DFT results

PBEsol, quasi-harmonic to first order run on yttrium thorium cobalt carbide Y3ThCoC3 (No. 44) finished: orientationally averaged linear TEC α at T = 300 K (GGA-PBEsol) = 6.3 ×10⁻⁶ K⁻¹, average α_L (PBEsol, 300–1000 K) = 7.1 ×10⁻⁶ K⁻¹, PBEsol Grüneisen parameter γ at 300 K = 1.07
r2SCAN run on Ba2NiSi3 (P-62m) finished: electrical resistivity at 300 K = 53.4 micro-ohm cm
r2SCAN run on CaPd2B2C (No. 139) finished: mass density = 6.20 g/cm³, atomisation energy per atom = 5.51 eV per atom, D(E_F) = 0.199 per eV per atom
r2SCAN run on calcium palladium silicide Ca2Pd2Si (No. 43) finished: net magnetic moment μ = 0.00 μB/atom
r²SCAN+rVV10 run on cesium copper chloride CsCu2Cl3 (No. 63) finished: hole effective mass in the heaviest direction = 7.64 m₀, energy separation between the highest and second-highest valence bands at the VBM k-point = 0.19 eV, minimum energy separation to the next conduction band for states near the CBM = 1.92 eV, smallest separation ΔE_min to the next band for near-edge hole states = 0.10 eV
PBE run on intermetallic ReAgAl (No. 129) finished: min. plasma freq. over all directions = 2.27 eV, highest Drude plasma frequency along any direction = 4.65 eV, rms group velocity of electrons at the Fermi energy = 4.07 10⁵ m/s, resistivity–MFP product = 14.3 10⁻¹⁶ Ω m², ρ_0λ along the optimal transport axis = 11.2 10⁻¹⁶ Ω m², ρ_0λ along the worst transport axis = 31.3 10⁻¹⁶ Ω m²
HSE06 run on Cs3VS4 (Pnma) finished: computed band gap = 2.88 eV
DD-r²SCANH with spin-orbit coupling run on KHgAsO4 (No. 43) finished: computed band gap = 3.39 eV